Simulation summary

1. TaCs3S2Se2 (Fmm2), (001) plane strained biaxially by +1%: HSE06 longest distance from S to its first shell of neighbours 2.253 Å, strain normal to the (001) plane -0.482 %
2. Ru2Si (ruthenium silicide) (Fm-3m), at 4 GPa: LDA density of states within about 0.2 eV of the Fermi level 1.038 states/eV per atom, mean Fermi velocity 5.213 10⁵ m/s
3. Sc-Ir compound ScIr3 (Pm-3m), lattice fixed to that of TiIr3: PBEsol (remark: without LO-TO splitting) highest zone-center phonon 294 cm-1
4. BaSrAuGe (R3m): PBEsol calculated band gap 0.00 eV
5. Ba3CaBe2N4 (barium calcium beryllium nitride) (Amm2): LAK formation energy -0.82 eV/atom
6. Mg-Y-Rh compound MgY2Rh2 (Immm): HSE06 (remark: without LO-TO splitting) highest zone-center phonon 321 cm-1
7. MgZnO2 (P3m1), +1% biaxial strain in the (0001) plane: rigid-ion Morse (force field) energy relative to the unstrained cell 1.014 meV/atom, mean in-plane stress, positive in tension 1.324 GPa
8. YZn3Al2 (P6/mmm): PBEsol lowest optical phonon at the zone centre (negative if imaginary) 56.51 cm⁻¹
9. β-platinic oxide (Pnnm): r2SCAN volume 10.8 Å³/atom
10. Au-Ag compound AuAg3 (I4/mmm), (001) plane strained biaxially by -1%: HSE06 (remark: without LO-TO splitting) highest zone-center phonon 153 cm-1
11. antiperovskite Co3MgC (Pm-3m): HSE06 (remark: doubtful; without LO-TO splitting) highest zone-center phonon 609 cm-1
12. hexagonal ZrO (P-62m), +1.6% uniaxial strain along [1-100]: r2SCAN mean transverse strain -0.382 %
13. Bi3SbTe4I4 (P3m1): MS1 hole mass (harmonic mean over directions) 0.713 m_e
14. CsMgBeBr5 (cesium magnesium beryllium bromide) (P1): PET-MAD-S 1.6 (machine-learned potential) (remark: without LO-TO splitting) highest zone-center phonon 550 cm-1
15. Zn4InGaO7 (zinc indium gallium oxide) (P63/mmc), +3% strain applied along the [1-100] axis: r2SCAN static dielectric constant 10.4
16. Cd2Li2Cs2Te3Se (C2): PET-OMat-S (machine-learned potential) transverse speed of sound in a polycrystal 1.399 km/s, elastic Debye temperature 143.1 K
17. Ca2LiPSe (P4/mmm), (001) plane strained biaxially by -1.5%: r2SCAN lowest optical phonon at the zone centre (negative if imaginary) -79.81 cm⁻¹, mean electronic relative permittivity 6.042, long-wavelength refractive index (mean over directions) 2.458
18. Al4NSb3 (I-42m), +1.5% strain applied along the [110] axis: r²SCAN-L energy relative to the unstrained cell 1.533 meV/atom, uniaxial stress, positive in tension 1.501 GPa
19. LiMnCl6 (lithium manganese chloride) (C2/m): r²SCAN+rVV10 electron effective mass 2.70 m_e
20. Cd5HgS3Se3 (P3m1): HSE06 density 5.559 g/cm³, mean distance to the nearest neighbour 2.592 Å, lattice constant a 4.256 Å, lattice constant c 20.87 Å, mean distance from the Cd site to its 4 nearest neighbours 2.613 Å
21. rock salt manganese monoselenide: LDA (remark: not the ground state) density of states within about 0.2 eV of the Fermi level 0.753 states/eV per atom, mean Fermi velocity 5.419 10⁵ m/s, spin polarisation near the Fermi level -35.24 %, largest spin moment on one atom 3.552 μB
22. Ag2AlBS4 (I-4): LAK hole mass (harmonic mean over directions) 0.983 m_e
23. Au2TiSe3 (gold titanium selenide) (Imm2): optB88-vdW (remark: doubtful) electron effective mass 2.55 m_e
24. Y3Co2Ga (P4/mmm), -1.5% biaxial strain in the (001) plane: HSE06 density of states within about 0.2 eV of the Fermi level 0.402 states/eV per atom, spin polarisation near the Fermi level 5.66 %, largest spin moment on one atom 1.665 μB, energy relative to the unstrained cell 4.275 meV/atom, mean in-plane stress, positive in tension -2.009 GPa
25. MoCdSrBaO6 (F-43m), lattice fixed to that of BaSrZnMoO6: HSE06 lowest optical phonon at the zone centre (negative if imaginary) -183.4 cm⁻¹
26. LuSb2O4Cl (P4/mmm): PBEsol electron effective mass 0.25 m_e
27. MoPtNi2 (Pmm2): r2SCAN volume 12.9 Å³/atom
28. Na2LaInTe4 (sodium lanthanum indium telluride) (P2/m): r2SCAN mean distance from the La site to its 6 nearest neighbours 3.215 Å
29. Al3InP2Sb2 (P-4m2): r2SCAN formation energy -0.37 eV/atom
30. HgCdSeTe (Pmm2): HSE06 calculated band gap 0.52 eV
31. c-trihafnium tetranitride, -1.5% strain applied along the [110] axis: HSE06 density 13.18 g/cm³, mean distance to the nearest neighbour 2.186 Å, shortest distance from Hf to its first shell of neighbours 2.186 Å, longest distance from Hf to its first shell of neighbours 2.469 Å, mean transverse strain 0.419 % [measured: unstrained Hf3N4 (cubic (c-Hf3N4), I-43d): density 13.06 g/cm³]
32. KCsAs2O4 (C2): r2SCAN (remark: doubtful: two programs disagree under PBEsol) lattice constant b 9.625 Å